First-principles data

RPBE on rescaled r2SCAN geometries predicts that a free-standing 1.24 nm thick (111) film of TiSi2 (Fddd) (with a the shortest axis and c the longest, 20 atomic layers, both faces Si-terminated and cut 0.28 Å above the next Si layer, with 4.4 O atoms/nm² adsorbed in an ordered layer on the top face, 300 K, current along [10-1]) (remark: not checked against measurements; partly reconstructed from the ideal cut; for the clean film: partly reconstructed from the ideal cut) has a ratio to the clean film's ballistic conductance (along the same crystal direction) of 0.939.

ωB97M-V/SMD//B3LYP-D4 gives aqueous HF/HCl etching of the B–O bond of BF2-OSi(OH)3 (borosilicate glass cluster model) (3 additional explicit water molecules, 1 M preassociated etchant, associative pathway) (remark: this method missed its lab check) a Gibbs energy of the reactant complex relative to the separated reactants (25 °C) of 15.7 kJ/mol, a Gibbs energy of the first intermediate relative to the separated reactants (adduct, 25 °C) of -34.0 kJ/mol, a Gibbs energy of the second intermediate relative to the separated reactants (adduct, 25 °C) of -26.5 kJ/mol and a Gibbs energy of the product complex relative to the separated reactants (25 °C) of -32.0 kJ/mol.

r2SCAN ΔSCF on r2SCAN+rVV10 geometries gives a C atom (in C4F5; bonded to 2 F and C; C-F 1.32 Å, C-C 1.33 Å) of reacted hexafluorobutadiene (split into C4F5 (on O) and F (on Hf)) on aminated m-HfO2(001) with 3.8 bridging NH2/nm² and 3.8 bridging OH/nm² (coverage = 0.95/nm2) (remark: not checked against measurements; the surface is metastable, as it has a lower form; other products may be lower; less sure, as electrons probably drifted into a level that the hole pulls down) a core-level C 1s binding-energy shift (relative to C bonded to 2 F and C in gaseous C4F6) of -2.12 eV and a final-state (screening) part of the C 1s shift (relative to C bonded to 2 F and C in gaseous C4F6) of -0.99 eV.

rev-vdW-DF2//r2SCAN+rVV10 gives the reaction O-H* + O-Zr(C5H5)(NMe2)2* → (O)2Zr(C5H5)(NMe2)* + HNMe2 (later ligand exchange; following O-H* + ZrCp(NMe2)3 → O-Zr(C5H5)(NMe2)2* + HNMe2; the grafted Zr is bonded to two O and one OH of the surface) on hydroxylated monoclinic ZrO2(001), with 7.5 bridging OH per nm² (lateral cell size 1.07 nm²) (remark: not checked against measurements) a reaction energy (to the separated products) of 0.08 eV, a reaction energy (to the separated products, at the best site found) of 0.01 eV, a reaction energy (to the adsorbed products, before desorption) of -1.17 eV and a desorption energy of the gaseous product of 1.25 eV.

HISS predicts that a •N≡Si2Al dangling bond with an added F, near the interface of Si3N4 on polar-face Al0.25Ga0.75N (d = 1.1 Å into a-Si3N4 from the metal-polar (0001) Al0.25Ga0.75N interface (#1)) (remark: one site in one model; a lower structure may be missing; the passivant doesn't stay bonded at the defect; the defect moves or rebonds away from this site; a nearby site is lower; a lower state of another sort isn't counted; the same calculation in HSE06 missed its lab check) has a transition level above valence band of Al0.25Ga0.75N (0/-1) of 1.46 eV.

HSE06 on r2SCAN geometries gives C2/m β-Ga2O3 with 4.17% Se-for-Ga substitution (1.6×10²¹ dopants per cm³) (neutral dopant in a periodic supercell, site coordinated by 4 O, undoped r2SCAN lattice parameters, C_s site symmetry, without SOC) (remark: not checked against measurements; another form is close in energy, and other methods may prefer it) a calculated mean energy of the lowest minority-spin impurity band in the gap (above the valence band edge) of 1.23 eV, a calculated bottom of the lowest minority-spin impurity band in the gap (above the valence band edge) of 0.92 eV, a calculated top of the lowest minority-spin impurity band in the gap (above the valence band edge) of 1.33 eV, a filling of the lowest minority-spin impurity band in the gap of 100 %, a share on Se of the lowest minority-spin impurity band in the gap of 17 % and a share on Se's neighbors of the lowest minority-spin impurity band in the gap of 66 %.

r2SCAN ΔSCF on r2SCAN+rVV10 geometries predicts that an N atom (in NH2; bonded to 2 H, and to 2 Cu of the surface; one of 2 alike) of the adsorbed product of the step N2H4 → NH2* + NH2* (N2H4 dissociates at its N-N bond) on Cu(100) (clean surface) (coverage = 0.99/nm2) (remark: not checked against measurements; the product may have lower forms) has a core-level N 1s binding-energy shift (relative to N bonded to 2 H and N in gaseous N2H4, after adding the adsorbate-free surface's work function) of -3.76 eV, an initial-state part of the N 1s shift (relative to N bonded to 2 H and N in gaseous N2H4, after adding the adsorbate-free surface's work function) of 0.24 eV and a final-state (screening) part of the N 1s shift (relative to N bonded to 2 H and N in gaseous N2H4, after adding the adsorbate-free surface's work function) of -4.00 eV.

LAK on r2SCAN geometries predicts that an O atom (neighbours In at 2.16 Å (which has 6 O), In at 2.16 Å (6 O), In at 2.18 Å (6 O), In at 2.19 Å (5 O); 3.65 Å from the defect) at an O vacancy (charge +2; the missing O was bonded to 2 In and 1 Ga; nearest metals Ga at 2.1 Å, In at 2.4 Å, In at 2.4 Å, Zn at 2.9 Å and In at 3.5 Å) in non-crystalline In–Ga–Zn oxide with [In]:[Ga]:[Zn] = 10:1:1 (remark: such values missed their lab check; a learned potential made the glass) has a quadrupole coupling C_Q of ¹⁷O of 0.41 MHz and a field-gradient asymmetry η of 0.29.

DFT (r2SCAN) predicts that an O atom (bonded to 3 In and 2 Zn; 3.99 Å from the defect) at interstitial H (charge +1; as a hydroxyl; nearest metals Zn at 2.5 Å, In at 2.6 Å, In at 2.6 Å, In at 2.7 Å and In at 3.1 Å) in amorphous ternary oxide containing indium and zinc in a mole ratio of 1 to 1 (remark: such values missed their lab check; a learned potential made the glass; includes a lasting rearrangement of the glass) has a quadrupole coupling C_Q of ¹⁷O of 1.11 MHz and a field-gradient asymmetry η of 0.21.

HSE06 (partly with r2SCAN force constants) + T-matrix and Boltzmann transport gives a strontium substitutional on silicon in beta-Si3N4 (P63/m, no. 176) (q = -2, Sr relaxed into a vacancy–Sr_i-like complex, phonon–electron scattering omitted, n_def = 1 × 10^20 cm^-3, directional avg.) (remark: the same calculation in r2SCAN missed its lab check on dopants that give free carriers; the defect's scattering is probably a little low; this method makes the pure crystal's conductivity far too high) a lattice thermal conductivity at 200 K of 83.5 W/(m K), a lattice thermal conductivity at 400 K of 51.5 W/(m K) and a lattice thermal conductivity at 600 K of 39.4 W/(m K).

CCSD(T)//ωB97X-D3(BJ) predicts that the gas-phase dissociation SiF3(NHtBu) → SiF2(NHtBu) + F (remark: not checked against measurements) has a bond dissociation energy at 0 K of 7.10 eV.

DFT (r2SCAN) gives an In atom (bonded to 6 O; 3.85 Å from the defect) at interstitial H (charge +1; as a hydroxyl; nearest metals Ga at 2.3 Å, In at 2.4 Å, Ga at 2.6 Å, In at 3.0 Å and In at 3.4 Å) in amorphous ternary oxide containing indium and gallium in a mole ratio of 2 to 1 (remark: such values missed their lab check, which had only other elements; a learned potential made the glass) a quadrupole coupling C_Q of ¹¹⁵In of -158 MHz and a field-gradient asymmetry η of 0.32.

DFT (PBEsol) predicts that Zn-Ge co-doped h-BN-like GaN (25% Zn, 25% Ge of cation sites), constrained to be planar (relaxed lattice parameters and positions (zero stress), one Ga24Zn12Ge12N48 SQS, no configurational averaging) (remark: not checked against measurements) has a lattice constant a of 3.310 Å and a lattice constant c of 4.743 Å.

B3LYP-D4/C-PCM gives the aqueous cleavage of the Si-N bond of SiCl(OH)2-NHSiH3 (a cluster model of nitride with leftover Cl) by HF2⁻ with NH4⁺ (3 additional explicit water molecules, 1 M preassociated etchant, associative pathway) (remark: this method missed its lab check; ωB97M-V's Si-N barriers are far below those from measured etch rates) a Gibbs energy rise at 25 °C (between the two points that set ωB97M-V's barrier) of 45.4 kJ/mol.

PBEsol on HSE06 geometries gives interstitial Si (charge 0; 6.6 Å into the amorphous Si3N4 from the interface; nearest its centre are Si at 0.0 Å, N at 1.8 Å and N at 1.8 Å) in a stack of SiO2 over Si3N4 (remark: atoms' shifts narrowly missed their lab check; one small model of the interface; includes a wider rearrangement of the stack; a bond of the stack has broken) an initial-state Si 2p binding-energy shift caused by the defect (one atom 3.1 Å from the defect's centre) of -0.28 eV, an initial-state N 1s binding-energy shift caused by the defect (one atom 3.2 Å from the defect's centre) of -0.61 eV and an initial-state N 1s binding-energy shift caused by the defect (one atom 3.3 Å from the defect's centre) of -0.21 eV.

HISS predicts that V_O near the interface of amorphous Al2O3 deposited on monolayer WSe2 (site with bonds to 3 Al in the amorphous Al2O3 layer, 2.1 Å from interface 2, E_F at the top of the monolayer WSe2 valence band, with respect to O2 molecules) (remark: one site in one model; not converged with the cell's size; a lower structure may be missing; not checked against measurements) has a formation energy (charge +2) of 6.75 eV.